| Compound | Symmetry | Case | Theory | Remark | Bader charge on Ar [e] | Ar Bader volume [Å^3] |
|---|---|---|---|---|---|---|
| WC | P-6m2 | Ar at a vacancy trap on the W sublattice, Ar coordinated by 6 C and 7 W | DFT-r2SCAN | - | -0.06 | 13.0 |
| CoAl | Pm-3m | Ar trapped at a vacancy of Co, Ar next to 8 Al and 6 Co | DFT-r2SCAN | run without spin, though r2SCAN would give the crystal moments | -0.54 | 14.6 |